First-principles data

We ran r2SCAN on HSE06 geometries on an O monovacancy complexed with Zr-site Nb (V_O–Nb_Zr) in monoclinic ZrO2 (charge state +2, total spin 1/2, O site with CN = 3 (avg. O–Zr 2.09 Å), point group ≈ C1) and found that its integrated spin density summed over all Nb sites is 0.64 electrons, its integrated spin density summed over all O sites is 0.24 electrons and its integrated spin density summed over all Zr sites is 0.12 electrons.